First-principles data

formula & space group & method & shear modulus [GPa] & Young's modulus [GPa] \\
\hline
Ta$_2$SnO$_6$ & P2$_1$/m & r²SCAN & 27 & 68 \\